Simulation summary

[DFT (r2SCAN)] Pa2Mo (I4/mmm), (103) surface: work function = 3.53 eV
[the study of a defect in HSE06 (with r²SCAN+rVV10's lattice and size correction)] ZrSnO3 (R-3, #148), interstitial S atom: defect's donor level by HSE06, below the conduction-band bottom = 2.66 eV, defect's acceptor level by HSE06, above the valence-band top = 1.28 eV, defect's deepest level by HSE06, from the nearer band edge = 1.28 eV
[DFT-PBEsol] Zr3N2 (R-3c), (10-10) surface: surface energy = 2.45 J/m2
[r²SCAN+rVV10] SrErAuSe3 (Cmcm, #63) (remark: 4f levels left out): theoretical band gap = 1.54 eV
[r²SCAN+D4] NbTe5 (P21/m, #11): density = 6.19 g/cm³, states at Fermi level = 0.248 per eV per atom
[DFT (r2SCAN)] Ag8Ga7SbO16 (P1, #1), (111) surface (remark: may be polar): surface energy = 0.82 J/m2
[DFT (r2SCAN)] MgAuZn2 (Cmcm, #63): formation energy = -0.28 eV/atom
[DFT (r2SCAN)] Y12Pd5In (Immm, #71), (100) surface: work function = 2.91 eV
[RPBE] YHf4N6 (Cmcm, #63), (130) surface: adsorption energy of H by RPBE = -0.35 eV
[hybrid DFT (HSE06)] CaCdHf2O6 (R3, #146): theoretical band gap = 5.29 eV
[DFT (r2SCAN)] TiNbN2 (P63/mmc), neutral N vacancy: change of the net moment by a vacancy = 0.01 μB
[r²SCAN+rVV10] CuV2Te4 (Fd-3m, #227): density = 6.41 g/cm³, energy above competing phases = 62 meV/atom, cohesive energy = 3.81 eV/atom, states at Fermi level = 0.52 per eV per atom